First-principles data

| compound | space group | case | theory | remark | result |
|---|---|---|---|---|---|
| SrMnAsO6 | P312 | neutral O vacancy, 27-atom cell | AM05 | - | electronic density of states near the Fermi level (within about 0.4 eV) 0.119 states/eV per atom; spin polarisation of the electronic states near the Fermi level 85.23 %; net spin magnetic moment per cell 7.99 μ_B; largest on-site spin moment 2.546 μ_B |
| Ir2PdZn4 | I4/mmm, no. 139 | Ag-for-Pd substitution, 1 in 4 | HSE06 | - | electronic density of states near the Fermi level (within about 0.4 eV) 0.191 states/eV per atom |
| Ba2MgZn3Al4 | P-4m2, no. 115 | neutral vacancy on the Al sublattice (site 1 of 3), 30-atom cell | PBEsol | - | electronic density of states near the Fermi level (within about 0.4 eV) 0.565 states/eV per atom |
| TiHfZr7 | P-6m2, no. 187 | - | r2SCAN | - | electronic density of states near the Fermi level (within about 0.4 eV) 0.946 states/eV per atom; ΔE_mix vs. P6/mmm TiZr8 and P6/mmm TiHf8 -16.54 meV atom⁻¹ |
| W3ReSSe7 | P1 | Mo substituting for W (next to 2 S and 4 Se), 1 in 6 | GFN1-xTB (tight binding) | doubtful: it relaxed to a cell whose proportions differ from the given one's by over 8% | electronic density of states near the Fermi level (within about 0.4 eV) 0.214 states/eV per atom |
| Ti5Se4 | I4/m, no. 87 | Fe-for-Ti substitution (12-fold site), 1 in 15 | PBEsol | - | electronic density of states near the Fermi level (within about 0.4 eV) 0.683 states/eV per atom; spin polarisation of the electronic states near the Fermi level 2.09 %; net spin magnetic moment per cell 2.015 μ_B; largest on-site spin moment 2.203 μ_B |
| Nb2TiMoC4 | I-4m2 | neutral Ti-on-Nb antisite (site 2 of 2), 32-atom cell | HISS | - | electronic density of states near the Fermi level (within about 0.4 eV) 0.305 states/eV per atom |
| MnIr3Al2 | P4/mmm, no. 123 | Pb-for-Al substitution, 1 in 8 | LDA | - | electronic density of states near the Fermi level (within about 0.4 eV) 0.442 states/eV per atom; spin polarisation of the electronic states near the Fermi level 1.62 %; net spin magnetic moment per cell 0.102 μ_B; largest on-site spin moment 3.493 μ_B |
| CuMnZrS4 | Imma, no. 74 | neutral vacancy on the Zr sublattice, 28-atom cell | HSE06 | - | electronic density of states near the Fermi level (within about 0.4 eV) 0.248 states/eV per atom; spin polarisation of the electronic states near the Fermi level 92.07 %; net spin magnetic moment per cell 12 μ_B; largest on-site spin moment 3.886 μ_B |
| TaS2 (tantalum(IV) sulfide) | R-3m, no. 166 | - | r2SCAN+D3(BJ) | - | electronic density of states near the Fermi level (within about 0.4 eV) 0.450 states/eV per atom |
| Ti6Ir7Al16 | Fm-3m, no. 225 | vanadium-for-Ti substitution, 1 in 6 | HSE06 | - | electronic density of states near the Fermi level (within about 0.4 eV) 0.292 states/eV per atom |
| YPtAuIn | F-43m, no. 216 | neutral Pt on the Y site, 32-atom cell | SCAN+rVV10 | - | electronic density of states near the Fermi level (within about 0.4 eV) 0.416 states/eV per atom |